Relaxed structures from a DFT study of these cases:
- an O vacancy with added Cl near the interface of monoclinic HfO2(001) on amorphous SiO2
- an O vacancy near the interface of monoclinic HfO2(001) on amorphous SiO2

They can include metastable forms and reference structures, such as a clean host or a free molecule. Learned potentials proposed many of the starting structures, and made any amorphous part.

A periodic cell (ClHf50O177Si39, charge +1), relaxed in r2SCAN:
267
Lattice="11.4649 0 0 0.1224 11.5557 0 0 0 26.6217" pbc="T T T"
O 0.537 4.085 0.036
O 10.5 1.839 0.082
O 2.905 8.654 0.097
O 7.956 8.845 0.097
O 3.459 11.325 0.078
O 1.206 6.735 0.22
O 6.153 4.167 0.281
O 2.791 2.301 0.503
O 9.665 5.304 0.532
O 0.608 9.317 0.52
O 7.466 0.261 0.612
O 5.493 7.012 0.743
Hf 5.694 11.409 0.652
Hf 3.581 6.792 0.929
Hf 10.012 9.027 0.962
Hf 0.79 2.249 1.197
Hf 7.763 4.513 1.212
Hf 9.139 0.8 1.381
Hf 4.733 3.203 1.365
Hf 2.424 10.117 1.54
Hf 0.15 5.592 1.569
O 3.62 4.915 1.737
Hf 6.847 8.008 1.661
O 1.201 0.327 1.763
O 8.318 2.707 1.786
O 5.866 9.742 1.873
O 10.656 7.371 1.999
O 5.492 1.469 2.357
O 7.771 6.185 2.45
O 10.152 10.71 2.398
O 0.933 3.789 2.524
O 3.31 8.372 2.568
O 10.829 1.77 2.725
O 8.636 8.692 2.714
O 6.313 4.051 2.803
O 1.685 6.293 2.826
O 3.875 10.992 2.763
O 3.569 2.88 3.221
O 10.353 5.14 3.232
O 8.165 0.582 3.275
O 1.272 9.764 3.278
O 5.913 7.608 3.486
Hf 0.237 0.029 3.638
Hf 7.168 2.321 3.654
Hf 2.646 4.646 3.676
Hf 9.524 6.994 3.694
Hf 4.856 9.374 3.723
Hf 4 1.08 4.003
Hf 10.883 3.376 4.129
Hf 6.346 5.716 4.146
Hf 1.793 7.955 4.115
Hf 8.702 10.327 4.078
O 1.96 0.83 4.388
O 6.683 10.06 4.436
O 8.875 3.071 4.487
O 4.346 5.435 4.457
O 11.249 7.588 4.566
O 5.894 1.344 5.025
O 1.329 3.671 5.076
O 8.246 5.956 5.104
O 10.579 10.576 5.051
O 3.675 8.28 5.157
O 11.172 1.498 5.331
O 4.394 10.753 5.329
O 6.621 3.817 5.366
O 2.092 6.115 5.407
O 8.975 8.418 5.368
O 3.623 2.079 5.891
O 10.522 4.413 5.948
O 1.393 8.991 5.93
O 8.312 11.327 5.921
O 5.99 6.634 6.041
Hf 1.619 1.776 6.259
Hf 8.505 4.092 6.318
Hf 3.961 6.421 6.343
Hf 10.877 8.661 6.333
Hf 6.313 10.992 6.251
Hf 9.933 0.447 6.697
Hf 5.348 2.785 6.678
Hf 0.792 5.111 6.745
Hf 3.128 9.696 6.728
Hf 7.739 7.377 6.763
O 2.138 11.473 7.015
O 8.992 2.263 7.104
O 4.405 4.582 7.105
O 6.754 9.16 7.085
O 11.343 6.905 7.233
O 6.251 1.086 7.638
O 1.668 3.409 7.671
O 10.927 10.316 7.666
O 8.607 5.696 7.751
O 4.041 8.002 7.774
O 0.123 1.335 7.949
O 4.825 10.563 7.897
O 7.047 3.666 7.976
O 2.48 5.976 8.023
O 9.381 8.251 8.045
O 8.876 0.125 8.537
O 4.312 2.475 8.516
O 2.051 9.354 8.532
O 11.168 4.775 8.594
O 6.703 7.076 8.679
Hf 7.942 1.912 8.876
Hf 3.386 4.292 8.901
Hf 5.733 8.854 8.903
Hf 1.094 11.147 8.867
Hf 10.251 6.577 9.064
Hf 4.803 0.622 9.209
Hf 0.123 2.971 9.302
Hf 7.143 5.245 9.409
Hf 2.518 7.589 9.441
Hf 9.441 9.881 9.39
O 2.759 0.343 9.573
O 7.441 9.602 9.728
O 9.652 2.525 9.807
O 5.125 4.918 9.846
O 0.563 7.146 9.934
O 6.638 0.869 10.245
O 2.033 3.293 10.213
O 11.335 10.167 10.253
O 8.986 5.429 10.373
O 4.508 7.781 10.409
O 7.358 3.325 10.526
O 5.167 10.285 10.48
O 0.481 1.08 10.578
O 2.874 5.665 10.641
O 9.716 7.965 10.749
O 4.379 1.667 11.001
O 2.212 8.829 11.143
Hf 2.404 1.548 11.177
O 11.28 3.914 11.232
O 9.027 10.979 11.196
O 6.733 6.117 11.513
Hf 9.232 3.648 11.572
Hf 7.105 10.511 11.602
Hf 4.741 5.872 11.654
Hf 0.11 8.283 11.749
Hf 6.171 2.241 11.791
Hf 4.017 9.292 11.83
Hf 10.695 0.023 11.941
Hf 1.532 4.703 12.042
Hf 8.389 7.047 12.397
O 7.454 8.775 12.368
O 4.987 3.871 12.483
O 1.486 6.922 12.617
Cl 2.617 11.175 12.582
O 9.56 1.756 12.702
O 2.524 2.944 12.773
O 10.978 9.824 12.757
O 7.196 0.709 12.879
O 9.354 4.955 13.047
O 4.084 7.655 13.024
O 7.553 3.138 13.074
O 5.354 10.555 13.067
O 10.463 7.086 13.215
O 3.271 5.39 13.309
Si 3.962 3.118 13.542
O 0.234 0.692 13.579
O 4.749 1.619 13.572
Si 8.222 1.773 13.647
Si 2.741 6.896 13.642
O 0.475 4.826 13.665
Si 10.557 5.58 13.95
Si 4.977 0.087 14.262
O 7.952 6.811 14.332
O 1.381 9.879 14.51
Si 0.575 11.306 14.837
O 3.822 3.49 15.061
O 2.347 7.469 15.097
O 3.851 11.157 15.133
O 8.181 1.713 15.265
O 6.126 0.26 15.364
O 10.312 5.257 15.513
O 9.005 8.845 15.525
O 10.617 10.911 15.508
Si 1.597 8.796 15.693
Si 8.144 7.486 15.776
O 1.418 0.408 15.98
Si 6.866 1.404 16.231
O 0.1 8.524 16.215
Si 10.266 9.516 16.247
O 5.956 2.754 16.411
O 6.707 7.81 16.409
Si 2.879 11.149 16.423
Si 4.559 3.601 16.49
O 4.695 5.189 16.751
O 2.514 9.594 16.779
O 8.889 6.661 16.988
Si 10.157 5.661 17.076
O 3.507 2.998 17.541
O 0.078 6.348 17.532
O 3.445 0.351 17.662
O 7.184 0.786 17.685
O 4.552 7.727 17.704
Si 6.08 8.303 17.803
O 9.902 9.807 17.77
Si 4.162 6.164 17.948
O 6.38 9.882 17.878
O 9.933 4.501 18.221
O 2.58 6.04 18.171
Si 3.05 1.738 18.426
O 1.466 1.745 18.691
Si 6.987 11.116 18.736
Si 1.103 6.259 18.769
O 10.764 0.253 19.205
O 4.974 5.635 19.242
O 6.671 7.662 19.183
Si 9.94 10.498 19.213
O 8.377 10.824 19.536
O 1.037 7.627 19.609
Si 10.661 4.24 19.684
O 0.63 5.005 19.677
Si 0.322 1.366 19.776
O 3.9 1.824 19.781
O 5.815 11.422 19.795
O 10.895 2.684 20.006
Si 6.149 6.396 20.045
O 10.62 9.441 20.238
O 7.385 5.41 20.316
O 1.787 9.971 20.462
Si 0.624 8.83 20.575
Si 4.742 0.798 20.697
O 9.794 4.805 20.932
O 1.082 0.857 21.132
O 5.481 6.797 21.476
Si 2.141 11.138 21.549
O 3.731 11.504 21.52
O 5.794 1.657 21.561
Si 8.325 4.964 21.553
O 5.228 4.169 21.984
O 7.747 3.538 22.13
O 0.568 8.344 22.121
Si 6.243 2.965 22.373
Si 5.043 5.677 22.559
O 8.297 6.135 22.701
O 1.683 10.552 23.011
O 3.549 5.815 23.093
Si 0.742 9.27 23.43
O 6.081 2.481 23.92
O 5.999 5.811 23.862
Si 7.397 6.575 23.994
O 10.772 9.757 23.972
O 7.135 8.146 24.247
O 10.156 0.675 24.305
O 11.243 2.979 24.395
O 1.711 4.687 24.356
O 8.285 10.412 24.488
O 3.545 1.43 24.576
Si 3.224 5.176 24.552
O 1.359 8.374 24.619
O 10.708 5.498 24.747
Si 9.818 10.75 24.791
Si 4.817 2.434 24.898
O 4.137 3.888 24.947
Si 0.332 4.355 25.046
Si 11.102 1.603 25.181
O 8.144 6.013 25.331
Si 7.285 9.402 25.276
O 1.137 1.071 25.66
O 3.468 6.233 25.695
O 5.952 10.188 25.704
Si 9.694 6.212 25.776
Si 2.77 1.095 25.963
O 10.155 7.719 26.009
Si 1.404 8.217 26.21
O 5.224 1.827 26.369
O 9.984 10.77 26.414

A periodic cell (ClHf50O177Si39, charge +2, net moment 1 μB), relaxed in r2SCAN:
267
Lattice="11.4649 0 0 0.1224 11.5557 0 0 0 26.6217" pbc="T T T"
O 0.546 4.081 0.037
O 10.503 1.839 0.086
O 2.918 8.648 0.104
O 7.967 8.844 0.101
O 3.462 11.319 0.082
O 1.217 6.732 0.223
O 6.158 4.155 0.279
O 2.801 2.295 0.506
O 9.68 5.3 0.541
O 0.62 9.315 0.524
O 7.475 0.26 0.618
Hf 5.704 11.403 0.639
O 5.51 7.003 0.75
Hf 3.595 6.786 0.924
Hf 10.024 9.025 0.961
Hf 0.798 2.247 1.193
Hf 7.769 4.512 1.204
Hf 9.149 0.797 1.381
Hf 4.737 3.195 1.354
Hf 2.434 10.114 1.54
Hf 0.161 5.589 1.564
O 3.629 4.911 1.742
Hf 6.86 8.009 1.659
O 1.21 0.325 1.771
O 8.326 2.708 1.791
O 5.873 9.74 1.876
O 10.67 7.371 2.006
O 5.504 1.472 2.361
O 7.785 6.185 2.45
O 10.164 10.71 2.41
O 0.944 3.788 2.525
O 3.322 8.372 2.576
O 10.84 1.769 2.731
O 8.647 8.694 2.72
O 6.324 4.055 2.802
O 1.694 6.292 2.83
O 3.882 10.991 2.77
O 3.575 2.876 3.223
O 10.364 5.138 3.236
O 8.175 0.581 3.283
O 1.28 9.761 3.284
O 5.928 7.609 3.491
Hf 0.248 0.025 3.636
Hf 7.176 2.32 3.644
Hf 2.658 4.643 3.667
Hf 9.536 6.99 3.688
Hf 4.869 9.373 3.719
Hf 4.011 1.078 3.999
Hf 10.894 3.374 4.122
Hf 6.358 5.715 4.136
Hf 1.805 7.953 4.109
Hf 8.718 10.327 4.079
O 1.971 0.827 4.398
O 6.699 10.062 4.443
O 8.885 3.067 4.494
O 4.357 5.437 4.459
O 11.261 7.586 4.574
O 5.906 1.341 5.031
O 1.338 3.668 5.079
O 8.255 5.954 5.105
O 10.594 10.571 5.069
O 3.687 8.277 5.163
O 11.18 1.495 5.342
O 4.405 10.749 5.333
O 6.629 3.816 5.365
O 2.102 6.113 5.408
O 8.987 8.417 5.374
O 3.635 2.079 5.897
O 10.531 4.418 5.948
O 1.408 8.993 5.935
O 8.331 11.328 5.94
O 6.002 6.636 6.044
Hf 6.328 10.998 6.243
Hf 1.632 1.776 6.253
Hf 8.517 4.092 6.306
Hf 3.975 6.423 6.33
Hf 10.893 8.665 6.324
Hf 9.952 0.447 6.705
Hf 5.361 2.785 6.671
Hf 0.802 5.112 6.729
Hf 3.144 9.695 6.721
Hf 7.747 7.381 6.75
O 2.149 11.469 7.027
O 9.018 2.267 7.122
O 4.414 4.582 7.104
O 6.769 9.165 7.093
O 11.354 6.909 7.239
O 6.274 1.091 7.647
O 1.676 3.418 7.673
O 8.619 5.707 7.75
O 10.944 10.311 7.695
O 4.058 8.005 7.783
O 4.841 10.568 7.899
O 0.143 1.333 7.963
O 7.062 3.673 7.973
O 2.489 5.986 8.02
O 9.39 8.258 8.055
O 4.324 2.474 8.522
O 2.062 9.347 8.538
O 8.908 0.129 8.577
O 11.17 4.78 8.592
O 6.716 7.087 8.685
Hf 7.958 1.919 8.874
Hf 3.395 4.293 8.886
Hf 5.756 8.864 8.899
Hf 1.116 11.137 8.864
Hf 10.253 6.574 9.038
Hf 4.832 0.622 9.202
Hf 0.132 2.979 9.291
Hf 7.148 5.252 9.392
Hf 2.556 7.583 9.422
Hf 9.462 9.872 9.394
O 2.78 0.331 9.58
O 7.464 9.624 9.74
O 9.667 2.506 9.842
O 5.136 4.927 9.841
O 0.567 7.163 9.945
O 2.041 3.294 10.21
O 6.668 0.868 10.255
O 11.355 10.179 10.316
O 8.99 5.448 10.365
O 4.506 7.792 10.415
O 7.368 3.338 10.52
O 5.182 10.288 10.483
O 0.497 1.113 10.581
O 2.883 5.662 10.622
O 9.743 7.986 10.765
O 4.409 1.66 11.001
O 2.205 8.849 11.145
Hf 2.447 1.556 11.159
O 11.282 3.93 11.223
O 9.067 10.938 11.263
O 6.743 6.124 11.522
Hf 9.231 3.697 11.561
Hf 4.752 5.873 11.643
Hf 7.098 10.519 11.617
Hf 0.153 8.256 11.69
Hf 6.189 2.258 11.788
Hf 4.013 9.31 11.828
Hf 10.677 0.178 11.895
Hf 1.542 4.692 12.022
Hf 8.391 7.057 12.408
O 7.449 8.782 12.369
O 4.987 3.87 12.47
O 1.492 6.904 12.544
Cl 2.587 11.196 12.599
O 9.553 1.804 12.699
O 2.53 2.938 12.77
O 10.818 9.874 12.795
O 7.21 0.73 12.88
O 9.374 4.999 13.04
O 4.062 7.682 13.029
O 7.554 3.171 13.079
O 5.355 10.57 13.053
O 10.501 7.127 13.212
O 3.277 5.397 13.283
Si 3.97 3.12 13.54
O 0.157 0.669 13.576
O 4.746 1.62 13.575
Si 2.726 6.891 13.603
Si 8.213 1.806 13.66
O 0.493 4.845 13.652
Si 10.584 5.612 13.95
Si 4.975 0.089 14.261
O 7.961 6.829 14.332
O 1.174 9.826 14.394
Si 0.481 11.301 14.848
O 3.839 3.523 15.048
O 2.237 7.448 15.032
O 3.842 11.117 15.103
O 8.172 1.724 15.272
O 6.116 0.261 15.366
O 10.333 5.29 15.508
Si 1.467 8.755 15.618
O 8.896 8.906 15.55
O 10.547 10.937 15.558
Si 8.11 7.497 15.787
O 1.402 0.375 15.911
Si 6.857 1.401 16.245
O 11.45 8.506 16.168
Si 10.176 9.528 16.278
O 5.944 2.745 16.422
O 6.662 7.755 16.42
Si 2.855 11.116 16.379
Si 4.545 3.592 16.499
O 2.418 9.566 16.654
O 4.68 5.171 16.792
O 8.903 6.694 16.977
Si 10.167 5.688 17.076
O 3.467 2.94 17.492
O 0.088 6.372 17.534
O 3.396 0.293 17.637
O 7.179 0.768 17.689
O 4.525 7.727 17.724
Si 6.059 8.29 17.813
O 9.883 9.785 17.813
O 6.382 9.866 17.859
Si 4.15 6.159 17.98
O 9.932 4.524 18.211
O 2.571 6.029 18.19
Si 3.017 1.694 18.4
O 1.434 1.697 18.665
Si 6.97 11.097 18.741
Si 1.097 6.268 18.786
O 10.729 0.244 19.229
O 6.66 7.664 19.192
O 4.964 5.641 19.273
Si 9.913 10.486 19.256
O 1.033 7.639 19.616
O 8.348 10.809 19.56
O 3.879 1.793 19.742
Si 10.651 4.246 19.679
O 0.618 5.013 19.683
Si 0.299 1.359 19.777
O 5.782 11.396 19.781
O 10.885 2.687 19.979
Si 6.149 6.401 20.066
O 7.385 5.415 20.323
O 10.6 9.433 20.274
O 1.766 9.985 20.466
Si 0.616 8.833 20.593
Si 4.724 0.79 20.683
O 9.789 4.799 20.931
O 1.068 0.87 21.133
O 5.783 1.665 21.52
O 5.494 6.805 21.501
O 3.715 11.514 21.524
Si 8.323 4.954 21.558
Si 2.125 11.15 21.555
O 5.23 4.172 21.985
O 7.744 3.523 22.12
O 0.578 8.34 22.135
Si 6.237 2.957 22.357
Si 5.049 5.676 22.572
O 8.3 6.113 22.718
O 1.673 10.563 23.018
O 3.553 5.813 23.1
Si 0.747 9.27 23.441
O 6.071 2.454 23.898
O 6.001 5.799 23.88
Si 7.401 6.559 24.007
O 10.776 9.746 23.989
O 10.162 0.669 24.309
O 7.148 8.133 24.254
O 11.245 2.976 24.397
O 1.717 4.679 24.357
O 8.29 10.409 24.494
O 3.542 1.417 24.575
Si 3.23 5.164 24.553
O 1.375 8.377 24.625
O 10.714 5.495 24.751
Si 9.823 10.746 24.797
Si 4.818 2.418 24.887
O 4.142 3.874 24.947
Si 0.337 4.351 25.044
Si 11.104 1.601 25.184
Si 7.295 9.392 25.275
O 8.148 6.003 25.351
O 1.139 1.073 25.673
O 3.479 6.217 25.701
O 5.959 10.175 25.706
Si 9.702 6.206 25.781
Si 2.773 1.089 25.964
O 10.163 7.713 26.019
Si 1.417 8.214 26.214
O 5.23 1.815 26.361
O 9.989 10.77 26.423

A periodic cell (ClHf50O177Si39, charge +3), relaxed in r2SCAN:
267
Lattice="11.4649 0 0 0.1224 11.5557 0 0 0 26.6217" pbc="T T T"
O 0.553 4.081 0.038
O 10.53 1.818 0.083
O 2.911 8.647 0.119
O 7.969 8.814 0.094
O 3.494 11.324 0.074
O 1.203 6.741 0.196
O 6.181 4.136 0.257
O 2.818 2.286 0.515
O 9.677 5.285 0.525
O 0.605 9.319 0.5
O 7.474 0.262 0.619
Hf 5.678 11.388 0.69
O 5.443 6.961 0.799
Hf 3.517 6.782 1.038
Hf 10.017 9.002 0.975
Hf 0.813 2.235 1.198
Hf 7.792 4.49 1.21
Hf 9.183 0.778 1.389
Hf 4.742 3.183 1.386
Hf 0.152 5.567 1.573
Hf 2.438 10.117 1.55
O 3.633 4.875 1.741
Hf 6.852 7.968 1.654
O 1.219 0.315 1.763
O 8.325 2.674 1.761
O 5.89 9.71 1.87
O 10.679 7.355 1.999
O 5.513 1.438 2.357
O 7.786 6.158 2.44
O 10.171 10.681 2.4
O 0.949 3.775 2.528
O 3.33 8.366 2.581
O 10.838 1.749 2.719
O 8.64 8.665 2.708
O 3.913 10.976 2.744
O 6.33 4.023 2.788
O 1.749 6.289 2.774
O 3.599 2.859 3.234
O 10.371 5.122 3.222
O 8.188 0.564 3.273
O 1.289 9.748 3.273
O 5.94 7.591 3.488
Hf 0.252 0.013 3.649
Hf 7.181 2.295 3.664
Hf 2.66 4.621 3.685
Hf 9.537 6.977 3.701
Hf 4.884 9.356 3.733
Hf 4.014 1.053 4.02
Hf 10.9 3.354 4.136
Hf 6.362 5.688 4.149
Hf 1.807 7.94 4.126
Hf 8.718 10.305 4.086
O 1.978 0.805 4.388
O 4.361 5.423 4.444
O 6.702 10.046 4.436
O 8.889 3.057 4.472
O 11.269 7.565 4.561
O 5.913 1.326 5.026
O 1.348 3.649 5.076
O 8.264 5.939 5.097
O 10.598 10.559 5.054
O 3.693 8.264 5.157
O 11.188 1.481 5.328
O 4.411 10.738 5.324
O 6.637 3.799 5.356
O 2.103 6.096 5.386
O 8.995 8.401 5.362
O 3.639 2.053 5.896
O 10.536 4.397 5.94
O 1.41 8.976 5.926
O 8.331 11.306 5.926
O 6.005 6.611 6.036
Hf 1.635 1.758 6.268
Hf 8.52 4.077 6.319
Hf 3.976 6.407 6.34
Hf 10.892 8.646 6.337
Hf 6.331 10.977 6.259
Hf 9.951 0.433 6.707
Hf 5.364 2.771 6.683
Hf 0.806 5.096 6.745
Hf 3.146 9.681 6.733
Hf 7.751 7.362 6.764
O 2.151 11.453 7.016
O 9.009 2.248 7.101
O 4.414 4.564 7.093
O 6.769 9.144 7.082
O 11.36 6.89 7.229
O 6.269 1.069 7.64
O 1.68 3.393 7.669
O 8.621 5.679 7.746
O 10.943 10.296 7.673
O 4.057 7.984 7.772
O 4.84 10.547 7.894
O 0.139 1.317 7.951
O 7.06 3.652 7.968
O 2.491 5.962 8.01
O 9.395 8.236 8.041
O 4.329 2.462 8.515
O 2.064 9.336 8.53
O 8.899 0.113 8.551
O 11.18 4.761 8.588
O 6.721 7.067 8.674
Hf 7.955 1.902 8.879
Hf 3.4 4.277 8.895
Hf 5.75 8.841 8.906
Hf 1.111 11.129 8.871
Hf 10.264 6.56 9.058
Hf 4.822 0.607 9.21
Hf 0.134 2.958 9.303
Hf 7.153 5.234 9.407
Hf 2.539 7.57 9.436
Hf 9.456 9.859 9.394
O 2.775 0.328 9.571
O 7.456 9.6 9.729
O 9.664 2.511 9.813
O 5.136 4.911 9.836
O 0.573 7.136 9.936
O 6.66 0.857 10.248
O 2.046 3.283 10.209
O 11.351 10.156 10.27
O 8.999 5.429 10.373
O 4.517 7.776 10.405
O 7.371 3.319 10.521
O 5.181 10.276 10.479
O 0.496 1.079 10.581
O 2.885 5.656 10.629
O 9.734 7.97 10.746
O 4.4 1.653 10.996
O 2.219 8.818 11.139
Hf 2.432 1.54 11.173
O 11.29 3.904 11.23
O 9.053 10.949 11.221
O 6.744 6.107 11.499
Hf 9.24 3.65 11.573
Hf 4.753 5.861 11.649
Hf 7.107 10.513 11.607
Hf 0.131 8.27 11.73
Hf 6.185 2.24 11.794
Hf 4.025 9.29 11.83
Hf 10.705 0.064 11.931
Hf 1.549 4.687 12.027
Hf 8.394 7.033 12.388
O 7.469 8.769 12.359
O 4.995 3.864 12.475
O 1.494 6.918 12.599
Cl 2.603 11.166 12.583
O 9.569 1.758 12.698
O 2.535 2.934 12.769
O 10.995 9.841 12.771
O 7.209 0.708 12.877
O 9.369 4.965 13.048
O 4.093 7.648 13.014
O 7.571 3.14 13.069
O 5.359 10.553 13.06
O 10.471 7.099 13.203
O 3.278 5.383 13.291
Si 3.974 3.113 13.544
O 0.21 0.678 13.596
O 4.757 1.614 13.567
Si 2.754 6.885 13.629
Si 8.23 1.773 13.653
O 0.492 4.843 13.651
Si 10.575 5.596 13.947
Si 4.983 0.083 14.263
O 7.918 6.797 14.312
O 1.334 9.856 14.487
Si 0.542 11.296 14.859
O 3.836 3.5 15.056
O 2.342 7.457 15.077
O 3.845 11.149 15.117
O 8.185 1.709 15.266
O 6.129 0.254 15.363
O 10.343 5.294 15.509
O 9.009 8.796 15.509
O 10.595 10.888 15.529
Si 1.588 8.77 15.681
Si 8.107 7.464 15.767
O 1.413 0.385 15.973
Si 6.868 1.399 16.238
O 0.092 8.498 16.195
Si 10.249 9.481 16.254
O 5.957 2.745 16.413
O 6.681 7.848 16.386
Si 2.885 11.142 16.417
Si 4.561 3.595 16.497
O 2.508 9.583 16.744
O 4.699 5.179 16.774
O 8.813 6.6 16.969
Si 10.12 5.652 17.078
O 3.495 2.981 17.527
O 11.457 6.397 17.584
O 3.442 0.338 17.658
O 7.188 0.774 17.686
O 4.521 7.724 17.676
Si 6.043 8.311 17.791
O 9.885 9.745 17.776
Si 4.123 6.165 17.943
O 6.337 9.89 17.882
O 2.532 6.04 18.109
O 9.92 4.46 18.186
Si 3.039 1.728 18.421
O 1.452 1.721 18.674
Si 6.976 11.11 18.74
Si 1.076 6.247 18.769
O 10.757 0.215 19.178
O 6.636 7.659 19.163
Si 9.928 10.464 19.211
O 4.899 5.667 19.272
O 8.367 10.795 19.529
O 0.62 4.965 19.645
O 1.055 7.594 19.641
Si 10.645 4.209 19.654
Si 0.302 1.341 19.754
O 3.885 1.82 19.776
O 5.821 11.438 19.809
O 10.867 2.653 19.984
Si 6.111 6.408 20.042
O 10.614 9.413 20.237
O 7.346 5.415 20.298
O 1.779 9.954 20.462
Si 0.62 8.81 20.579
Si 4.726 0.799 20.7
O 9.772 4.797 20.887
O 1.06 0.842 21.115
Si 8.308 4.961 21.514
O 5.479 6.812 21.493
Si 2.127 11.133 21.535
O 3.714 11.5 21.516
O 5.751 1.662 21.592
O 5.202 4.182 22.007
O 7.731 3.539 22.097
O 0.556 8.335 22.13
Si 6.23 2.978 22.367
Si 5.043 5.694 22.573
O 8.295 6.123 22.681
O 1.669 10.561 23.008
O 3.56 5.853 23.145
Si 0.751 9.267 23.424
O 6.109 2.521 23.932
O 6.002 5.814 23.878
Si 7.409 6.564 23.975
O 10.787 9.727 24.015
O 7.147 8.138 24.242
O 10.181 0.656 24.31
O 11.254 2.968 24.397
O 1.724 4.67 24.36
O 8.295 10.403 24.489
O 3.589 1.448 24.593
Si 3.225 5.174 24.573
O 1.399 8.378 24.606
O 10.726 5.491 24.743
Si 9.827 10.739 24.789
Si 4.856 2.457 24.912
O 4.151 3.906 24.996
Si 0.34 4.342 25.043
Si 11.127 1.589 25.178
O 8.155 6.007 25.321
Si 7.303 9.384 25.271
O 1.167 1.068 25.657
O 5.986 10.189 25.728
O 3.403 6.214 25.765
Si 9.702 6.194 25.766
Si 2.795 1.094 25.962
O 10.164 7.701 26.014
Si 1.422 8.23 26.19
O 5.265 1.836 26.383
O 9.957 10.763 26.428
